Compound, Space group, Method, Mean atomic volume [Å3/atom]
magnesium platinum bromide (Mg2PtBr2), "P-3m1, trigonal", r²SCAN+rVV10, 22.9